TiTa$_3$Mo$_4$ (No. 123), Hf incorporated on the Ta sublattice (site 2 of 3), 1 of 12 replaced by r2SCAN+SOC → density of states within about 0.4 eV of the Fermi level 1.039 states/eV per atom
Ti2AlC MAX phase (P63/mmc) by mTASK → density of states within about 0.4 eV of the Fermi level 0.314 states/eV per atom
FeB(100) surface (No. 63), 4.2 Å thick film by DFT-HSE06 → density of states within about 0.2 eV of the Fermi level 0.314 states/eV per atom, spin polarisation near the Fermi level -12.40 %, largest spin moment on one atom 2.816 μB
MnPdGa$_2$ (No. 123) by PET-OMat-S (machine-learned potential) → shear modulus (Hill average) 41.90 GPa, Young's modulus (Hill average) 113.2 GPa, elastic constant C11 191.6 GPa, elastic constant C12 62.81 GPa, elastic constant C13 119.2 GPa, elastic constant C33 159.3 GPa
SrMg$_5$O$_6$ (No. 12) by DFT-PBEsol → electron effective mass 0.32 m_e
LaCoNiAs2 (I-4m2), (100) surface, 4.1 Å film by DFT-PBEsol → work function 4.5 eV
Mn$_2$Ta$_2$O$_7$ (No. 12) by DFT-PBEsol (remark: not the ground state) → largest spin moment on one atom 4.162 μB
Zn$_8$SSe$_7$ (No. 8), neutral missing Se atom (site 5 of 5), supercell of 32 atoms by DFT-HSE06 (remark: doubtful: the k-points may have missed a band edge, or a crossing of bands) → theoretical widest gap near the Fermi level 2.130 eV, theoretical gap between filled and empty levels 2.130 eV
Heusler Co2MnGa (Fm-3m), Cd substituting for Mn, 1 in 8 by DFT-r2SCAN → lattice constant a 5.724 Å, mean distance from the doped site to its 8 nearest neighbours 2.516 Å, change in volume per atom 2.490 %
MoW$_2$Pt$_6$Cu$_3$ (No. 65) by DFT-r2SCAN → density of states within about 0.4 eV of the Fermi level 0.505 states/eV per atom, energy of mixing from WPt2Cu and MoPt2Cu in the P4/mmm structure -1.354 meV/atom
WMo$_2$Ru$_3$(11$\bar{2}$0) surface (No. 187), 8.2 Å thick film by DFT-PBEsol → density of states within about 0.2 eV of the Fermi level 0.927 states/eV per atom
rock-salt ZnO (Fm-3m), Se substituting for O, 1 in 27 by DFT-HSE06 → theoretical widest gap near the Fermi level 2.083 eV, theoretical gap between filled and empty levels 2.083 eV [experiment: undoped ZnO (phase not stated): band gap 3.35 eV (bulk literature value)]
Hf3Si2 (P4/mbm) by MS0 → density of states within about 0.4 eV of the Fermi level 0.657 states/eV per atom
Bi$_3$SeS$_3$(010) surface (No. 11), 7.7 Å thick film by DFT-PBEsol → surface energy 0.3 J/m2
FrCdI$_3$(001) surface (No. 12), 6.1 Å thick film by HSE03 → electron affinity 2.4 eV
Ba$_3$Ta$_2$TiO$_9$ (No. 164), Cl incorporated on the O sublattice (next to 2 Ta), 1 of 27 replaced by DFT-r2SCAN → lattice constant a 5.788 Å, lattice constant c 7.119 Å, mean distance from the doped site to its 2 nearest neighbours 2.408 Å, change in volume per atom 2.744 %
In$_4$GaAs$_4$Sb(010) surface (No. 8), 8.6 Å thick film by DFT-PBEsol → surface energy 0.5 J/m2
Hf$_5$ZrN$_6$ (No. 155), neutral N self-interstitial, supercell of 48 atoms by HSE12s → density of states within about 0.4 eV of the Fermi level 0.195 states/eV per atom
Al$_2$TaNbO$_8$ (No. 5), neutral Ta antisite on the Al site (site 1 of 2), 24-atom supercell, referenced to the pure elements by DFT-PBEsol (remark: doubtful) → formation energy 2.6 eV
Nb$_2$WTiO$_8$(100) surface (No. 65), 10.2 Å thick film by r2SCAN+D3(BJ)-ATM (remark: doubtful: it includes the strain energy of another functional's geometry) → surface energy 1.2 J/m2
BaNiGe$_2$(11$\bar{2}$0) surface (No. 166), 8.1 Å thick film by r2SCAN+rVV10 → surface energy 0.9 J/m2
Cs$_2$BaSn$_2$S$_4$(010) surface (No. 12), 6.2 Å thick film by DFT-PBEsol → surface energy 0.4 J/m2
KAgReBrCl$_5$ (No. 1) by r2SCANh (remark: doubtful: it includes the strain energy of another functional's geometry) → energy of mixing from KAgReCl6 and KAgReBr6 in the P312 structure -0.897 meV/atom
Pt$_2$Zn$_4$AlSi(11$\bar{2}$0) surface (No. 187), 6.3 Å thick film by DFT-r2SCAN → mean distance to the nearest neighbour 2.496 Å, distance between the film's outermost nuclei 4.366 Å, shortest distance between two atoms 2.306 Å
CuIn2PSe2 (I-4m2) by SevenNet-0 (machine-learned potential) → bulk modulus 53 GPa
V$_3$Mo(110) surface (No. 63), 9.8 Å thick film by HSEsol → theoretical band gap 0.0 eV
RbFeO$_6$I(11$\bar{2}$0) surface (No. 149), 7.5 Å thick film by r2SCAN+rVV10 (remark: doubtful: it includes the strain energy of another functional's geometry) → surface energy 0.8 J/m2
LiMgInO$_3$ (No. 44) by DFT-PBEsol → bulk modulus 133 GPa
La3CSb (P63/mmc), (10-10) surface, 12.1 Å film by DFT-r2SCAN → theoretical band gap 0.0 eV
CoPS (No. 31) by DFT-r2SCAN → volume 13 Å³/atom
L12-ordered Au$_3$Cu, Pt incorporated on the Au sublattice, 1 of 24 replaced by DFT-r2SCAN → substitution energy -0.2 eV
Ta2VFe (Fm-3m) by MACE-MPA-0 (machine-learned potential) → volume 15 Å³/atom